Computed values

rev-vdW-DF2 run on bare monoclinic ZrO2(001), ordered monolayer of the amine C18H39N (R-NH2 → RNH2*, R = octadecyl), 2.48 molecules per nm², 2 per cell (remark: this kind of calculation missed its lab check; such changes were mostly too negative; the surface may rebuild to a lower form; includes a rearrangement of the surface) finished: change in work function on coating (the step in the vacuum level, with no band bending) = -1.54 eV
BEEF-vdW on rev-vdW-DF2 geometries run on Ge(111), with one H on each top Ge atom, ordered monolayer of the alkene C8H8 (Ge-H* + R-CH=CH2 → Ge-CH2CH2R*, R = phenyl), 4.81 molecules per nm², 2 per cell (remark: this kind of calculation missed its lab check; such changes were mostly too negative) finished: change in work function on coating (the step in the vacuum level, with no band bending) = -0.68 eV
rev-vdW-DF2 run on uncoated GaN(101̄0) substrate, ordered monolayer of the carboxylic acid C12H25NO2 (R-COOH → RCOO* + H*, R = 11-aminoundecyl, H* on a surface anion), 1-molecule cell, 3.04 molecules/nm² (remark: this kind of calculation missed its lab check; such changes were mostly too negative) finished: change in work function on coating (the step in the vacuum level, with no band bending) = -1.47 eV
rev-vdW-DF2 run on bare MgO(100), ordered monolayer of the sulfonic acid C4H10O3S (R-SO3H → RSO3* + H*, R = butyl, H* on a surface anion), 3.79 molecules per nm², 1 per cell (remark: this kind of calculation missed its lab check; such changes were mostly too negative) finished: change in work function on coating (the step in the vacuum level, with no band bending) = 1.87 eV
optB88-vdW on rev-vdW-DF2 geometries run on clean rutile SnO₂(110) slab, ordered monolayer of the sulfonic acid C8H18O3S (R-SO3H → RSO3* + H*, R = octyl, H* on a surface anion), 2-molecule cell, 4.66 molecules/nm² (remark: this kind of calculation missed its lab check; sensitive to the slab's thickness; such changes were mostly too negative; not every molecule is bonded to the surface) finished: change in work function on coating (the step in the vacuum level, with no band bending) = -0.77 eV
r2SCAN+rVV10 on rev-vdW-DF2 geometries run on clean Rh(111), ordered monolayer of the amine C12H27N (R-NH2 → RNH2*, R = dodecyl), 1-molecule cell, 4.02 molecules/nm² (remark: this kind of calculation missed its lab check; such changes were mostly too negative) finished: change in work function on coating = -2.89 eV
rev-vdW-DF2 run on clean Ir(111), ordered monolayer of the thiol C11H24S (R-SH → RS* + ½ H2, R = undecyl), 1-molecule cell, 3.93 molecules/nm² (remark: this kind of calculation missed its lab check; such changes were mostly too negative) finished: change in work function on coating = -1.96 eV
r2SCAN+rVV10 on rev-vdW-DF2 geometries run on clean Re(0001), ordered monolayer of the amine C6H7N (R-NH2 → RNH2*, R = phenyl), 2-molecule cell, 3.81 molecules/nm² (remark: this kind of calculation missed its lab check; such changes were mostly too negative; not every molecule is bonded to the surface; a ring has leant over, and binds through its carbons) finished: change in work function on coating = -2.19 eV